Calculated properties

At the PBEsol+DMFT level, Ni3Fe(110) surface (space group P4/mmm) (5.2 Å thick layer) shows a largest long-lived d-shell local moment in the paramagnetic state of 2.736 μ_B and a largest instantaneous d-electron local moment of 2.885 μ_B.
At the PBEsol+DMFT level, Re substituting for Au in NbAu2 (space group P6/mmm) (16.7% Re) shows a largest long-lived d-shell local moment in the paramagnetic state of 0.100 μ_B and a largest instantaneous d-electron local moment of 1.758 μ_B.
At the PBEsol+DMFT level, CaNi4Sb2 (space group I4/mcm) shows a largest long-lived d-shell local moment in the paramagnetic state of 0.077 μ_B, a largest instantaneous d-electron local moment of 0.940 μ_B and a quasiparticle mass renormalisation of 1.353.
At the PBEsol+DMFT level, Mg3MnO4(100) surface (space group I4/mmm) (10.6 Å thick layer) (remark: not the ground state) shows a largest long-lived d-shell local moment in the paramagnetic state of 4.844 μ_B and a largest instantaneous d-electron local moment of 4.860 μ_B.
At the PBEsol+DMFT level, bromine incorporated on the chlorine sublattice (site 1 of 2) in Na2PbMnCl6 (space group R3) (sublattice concentration 1/24) shows a largest long-lived d-shell local moment in the paramagnetic state of 4.872 μ_B and a largest instantaneous d-electron local moment of 4.885 μ_B.
At the PBEsol+DMFT level, Hf4Ti4C5 (space group R3m) shows a largest long-lived d-shell local moment in the paramagnetic state of 0.091 μ_B and a largest instantaneous d-electron local moment of 1.538 μ_B.
According to PBEsol+DMFT, LaRhPF (space group P4/nmm) has a largest long-lived d-shell local moment in the paramagnetic state of 0.097 μ_B, a largest instantaneous d-electron local moment of 1.216 μ_B and a quasiparticle mass renormalisation of 1.096.
According to PBEsol+DMFT, Fe2AlSi(110) surface (space group P4/mmm) (11.8 Å thick layer) has a largest long-lived d-shell local moment in the paramagnetic state of 1.048 μ_B, a largest instantaneous d-electron local moment of 1.923 μ_B and a quasiparticle mass renormalisation of 1.944.
At the PBEsol+DMFT level, MnIr2Ni6(001) surface (space group P-1) (5.4 Å thick layer) (remark: not the ground state) shows a largest long-lived d-shell local moment in the paramagnetic state of 3.352 μ_B and a largest instantaneous d-electron local moment of 3.560 μ_B.
According to PBEsol+DMFT, niobium incorporated on the silicon sublattice (6-fold site) in γ-Si3N4 (16.7% Nb doping) has a largest long-lived d-shell local moment in the paramagnetic state of 0.677 μ_B and a largest instantaneous d-electron local moment of 1.568 μ_B.
According to PBEsol+DMFT, a neutral Ga vacancy in MgCo6GaC2 (space group Fm-3m) (40-atom cell) has a largest long-lived d-shell local moment in the paramagnetic state of 0.450 μ_B and a largest instantaneous d-electron local moment of 1.471 μ_B.
According to PBEsol+DMFT, AlB2-type NbB2 (space group P6/mmm) has a largest long-lived d-shell local moment in the paramagnetic state of 0.090 μ_B, a largest instantaneous d-electron local moment of 1.678 μ_B and a quasiparticle mass renormalisation of 1.063.
At the PBEsol+DMFT level, Zr6FeGa2 (space group P-62m) shows a largest long-lived d-shell local moment in the paramagnetic state of 0.174 μ_B and a largest instantaneous d-electron local moment of 1.761 μ_B.
According to PBEsol+DMFT, VTl2F4 (space group I4/mmm) has a largest long-lived d-shell local moment in the paramagnetic state of 2.954 μ_B and a largest instantaneous d-electron local moment of 3.000 μ_B.
At the PBEsol+DMFT level, TaWCo4(10-10) surface (space group P-3m1) (4.0 Å thick layer) shows a largest long-lived d-shell local moment in the paramagnetic state of 0.481 μ_B, a largest instantaneous d-electron local moment of 1.537 μ_B and a quasiparticle mass renormalisation of 1.555.
According to PBEsol+DMFT, Mn substituting for Nb in cubic perovskite BaNbO3 (space group Pm-3m) (12.5% Mn) has a largest long-lived d-shell local moment in the paramagnetic state of 4.796 μ_B and a largest instantaneous d-electron local moment of 4.817 μ_B.
At the PBEsol+DMFT level, Rh substituting for Sn (6-fold site) in Pt2Sn3 (space group P63/mmc) (16.7% Rh) shows a largest long-lived d-shell local moment in the paramagnetic state of 0.135 μ_B and a largest instantaneous d-electron local moment of 1.203 μ_B.
At the PBEsol+DMFT level, CaTi2WO8(110) surface (space group C2/m) (14.1 Å thick layer) shows a largest long-lived d-shell local moment in the paramagnetic state of 0.056 μ_B and a largest instantaneous d-electron local moment of 1.228 μ_B.
At the PBEsol+DMFT level, a neutral S-on-W antisite (next to 6 Se) in WVS2Se2 (space group P3m1) (36-atom cell) shows a largest long-lived d-shell local moment in the paramagnetic state of 0.534 μ_B and a largest instantaneous d-electron local moment of 1.849 μ_B.
According to PBEsol+DMFT, Co4PdPt2Mn2 (space group C2/m) has a largest long-lived d-shell local moment in the paramagnetic state of 3.483 μ_B and a largest instantaneous d-electron local moment of 3.668 μ_B.
At the PBEsol+DMFT level, NbCoPb (space group F-43m) shows a largest long-lived d-shell local moment in the paramagnetic state of 0.000 μ_B and a largest instantaneous d-electron local moment of 1.753 μ_B.
According to PBEsol+DMFT, copper incorporated on the nickel sublattice in PdNiF6 (space group R-3) (sublattice concentration 1/4) has a largest long-lived d-shell local moment in the paramagnetic state of 1.886 μ_B and a largest instantaneous d-electron local moment of 1.919 μ_B.
At the PBEsol+DMFT level, the (100) surface of Ti7Rh (space group Immm) (4.6 Å film) shows a largest long-lived d-shell local moment in the paramagnetic state of 0.480 μ_B, a largest instantaneous d-electron local moment of 1.767 μ_B and a quasiparticle mass renormalisation of 1.343.
At the PBEsol+DMFT level, neutral aluminum on the iron site in TbFe4Al8 (space group I4/mmm) (supercell size: 26 atoms) shows a largest long-lived d-shell local moment in the paramagnetic state of 0.922 μ_B and a largest instantaneous d-electron local moment of 1.877 μ_B.